At the HSE06@PBE level, ordered GaP₀.₅As₀.₂₅Sb₀.₂₅ (I4̄) shows a calculated lowest direct band-gap energy E_dir of 1.439 eV.

At the PBEsol level, a two-dimensional crystal of Sn₃Se₅S (-1% in-plane biaxial strain) shows a calculated lowest direct band-gap energy E_dir of 1.144 eV.